DFT results

Q: What does r2SCAN give for the anti-rutile dititanium nitride(101) surface (film 5.1 angstroms in thickness)?
A: The DOS within ~0.2 eV of EF is 0.980 states/eV per atom.

Task: estimate the r2SCAN result for CaGa2Mg5 (Immm, No. 71) (remark: doubtful: the k-mesh, or the interpolation on it, may be too coarse).
Answer: unit cell dimension a 4.363 Å, cell length b 8.223 Å and c lattice constant 10.26 Å

Task: estimate the BEEF-vdW result for a substitutional mercury impurity at the indium site (Hg_{In}) in Ga2InSb3 (C2, No. 5) (1-in-6 replacement) (remark: doubtful: it includes the strain energy of another functional's geometry).
Answer: substitution energy 0.4 eV

Task: estimate the PBEsol result for Ag4Cu5 (I4/mmm, No. 139).
Answer: E_form 0.1 eV/atom

Task: estimate the PBEsol result for the neutral hafnium self-interstitial (Hf_{i}) in Hf4S9SeZr (P3m1, No. 156) (simulation box of 60 atoms) (remark: doubtful).
Answer: M_tot per cell 0.000 μB

Q: What does MS-PBEl give for Al3Hf3Ni2Pd (P-62m, No. 189)?
A: The DOS within ~0.4 eV of EF is 0.456 states/eV per atom.

Task: estimate the PBEsol result for a neutral N interstitial in Hf2ZrNbN4 (I-4m2) (32-atom cell, from the pure elements).
Answer: energy of formation 3.2 eV

Q: What does PBEsol give for a neutral vacancy on the tungsten sublattice (V_{W}) in Si2WZr2 (P4/mbm, No. 127) (30-atom cell, chemical potentials of the pure elements)?
A: The energy of formation is 2.2 eV.

Q: What does PBEsol give for a (100) thin film of Ag5MgSr (approx. thickness 7 Å, Au instead of the outermost Ag)?
A: The electron work function is 4.2 eV.

Task: estimate the AM05 result for a substitutional hydrogen impurity at the oxygen site (H_{O}) (4-fold site) in polar orthorhombic hafnia (Pca2_1, No. 29) (dopant: H, 6.25%).
Answer: M_tot per cell 0.998 μB and max. atomic spin moment ms 0.180 μB

Task: estimate the HSE06 result for the (001) surface of Al (P4132) (5.2 Å film) (remark: doubtful: it includes the strain energy of another functional's geometry).
Answer: E_surf 0.9 J m-2
Measurements on Al (fcc, Fm-3m) find a mean surface energy of 1.1 J/m².

Q: What does r2SCAN give for Br3CsK2 (Immm, No. 71)?
A: The electron effective mass m* is 0.39 m_0.

Task: estimate the HISS result for the Ag2GaPdY4(10-10) surface (R-3m, No. 166) (film 7.2 angstroms in thickness).
Answer: calculated VBM–CBM gap 0.0 eV

Task: estimate the HISS result for the (10-10) surface of BaPdO3 (P63mc) (9.8 Å film).
Answer: valence band maximum below the vacuum level 5.7 eV

Q: What does rSCAN give for a neutral Al-on-Pt antisite (next to 2 Al, 1 Ge, 4 Pt and 4 Sc) in Sc2Pt4AlGe (Amm2) (24-atom cell, from the pure elements) (remark: doubtful: it includes the strain energy of another functional's geometry)?
A: The energy of formation is 1.0 eV.

Q: What does PET-OMAD-S (machine-learned potential) give for a neutral vacancy on the strontium sublattice (V_{Sr}) in Au3Ga4Sr2Zn (P-4m2, No. 115) (40-atom cell, chemical potentials of the pure elements)?
A: The energy of formation is 3.2 eV.

Q: What does PBEsol+DMFT give for Ba2NbO6Ti (P4/mmm, No. 123)?
A: The calculated VBM–CBM gap is 0.0 eV.

Q: What does HSE06 give for a (10-10) thin film of Ge2Pd3SiTi3 (~11 Å thick, indexed on the ordered crystal's axes)?
A: The calculated VBM–CBM gap is 0.0 eV.

Q: What does r2SCAN give for the Cl2HgO2Pb2(010) surface (C2/m, No. 12) (film 3.9 angstroms in thickness)?
A: The electron affinity is 3.0 eV.

Q: What does r2SCAN give for a substitutional zirconium impurity at the titanium site (Zr_{Ti}) in Cu2Ti (P6/mmm, No. 191) (1-in-9 replacement)?
A: The unit cell dimension a is 4.235 Å, the c lattice constant is 2.547 Å, the avg. dopant–NN distance (14 neighbors) is 2.759 Å and the volume change per atom is 1.786 %.

Task: estimate the r2SCAN result for the neutral tellurium self-interstitial (Te_{i}) in As3Sb2TeY6 (P-1, No. 2) (36-atom cell, chemical potentials of the pure elements).
Answer: energy of formation 3.1 eV

Task: estimate the r2SCAN result for InPdTi (P-62m, No. 189).
Answer: incompressibility 133 GPa

Task: estimate the r2SCAN result for the (100) surface of CaCu2GeSe4 (I-42m) (9.1 Å film).
Answer: E_surf 0.7 J m-2

Q: What does r2SCAN give for Ag2LaO2Y (Imma, No. 74)?
A: The cell volume per atom is 20 Å³/atom.

Task: estimate the vdW-DF3-opt1 result for a (100) film of NbIr2Cu (about 8 Å thick ({110} on the underlying tetragonal axes), with Ag for the outermost Cu).
Answer: DOS within ~0.2 eV of EF 0.828 states/eV per atom

Q: What does HSE06 give for a substitutional zirconium impurity at the titanium site (Zr_{Ti}) in LN-type zinc metatitanate (1-in-8 replacement)?
A: The substitution energy is -0.7 eV.

Task: estimate the HSE06 result for Ta substituting for Nb (next to 2 Hf, 10 Nb and 2 Ti) in HfTiNb6 (Cmmm) (1 in 24) (remark: doubtful: it includes the strain energy of another functional's geometry).
Answer: substitution energy -0.1 eV

Q: What does PBEsol give for a neutral Pt vacancy (7-fold site) in Ca3Pt7Al2 (C2/m) (36-atom cell, from the pure elements)?
A: The energy of formation is 2.4 eV.

Task: estimate the r2SCAN+D3(BJ) result for the Ca2MoN3(001) surface (P-1, No. 2) (film 11.8 angstroms in thickness).
Answer: valence band maximum below the vacuum level 4.4 eV

Q: What does r2SCAN give for a neutral Ag vacancy in LaScAgGa (F-43m) (32-atom cell)?
A: The DOS within ~0.4 eV of EF is 0.803 states/eV per atom.

Task: estimate the PET-OMAD-S (machine-learned potential) result for the InNbTi2(110) surface (Fm-3m, No. 225) (film 4.6 angstroms in thickness).
Answer: E_surf 1.6 J m-2

Q: What does PBEsol give for a neutral nickel-on-cobalt antisite (Ni_{Co}) in CoNi3Si4Zr2 (P-4m2, No. 115) (40-atom cell, chemical potentials of the pure elements)?
A: The energy of formation is 0.0 eV.